Calculated properties

derived from the RPA on a second structure type (on r²SCAN's orbitals) run on wurtzite BP [P63mc] finished: magnitude of the RPA total-energy difference relative to the rocksalt (B1) phase = 1216 meV atom⁻¹
HSE run on lithium copper vanadium oxide (Li3CuV4O12) [C2] finished: computed direct band gap = 2.08 eV
HSE run on niobium molybdenum oxide (Nb2MoO8) [P1] finished: formation energy from the elements = -2.4 eV per atom
r²SCAN+rVV10 run on ZrSeS [P3m1] finished: density = 4.61 g/cm^3, formation energy with respect to competing phases = 0 meV atom⁻¹, atomization energy per atom = 5.58 eV per atom